Computed values

We ran PBE0-D3(BJ)//ωB97X-D3(BJ) on the gas-phase dissociation ClOF → ClF + O (remark: not checked against measurements) and found that its bond dissociation energy at 0 K is 1.79 eV.

We ran CCSD(T)//ωB97X-D3(BJ) on the gas-phase dissociation AlBr3(OMe2) → AlBr2(OMe2) + Br (remark: not checked against measurements) and found that its bond dissociation energy at 0 K is 4.55 eV.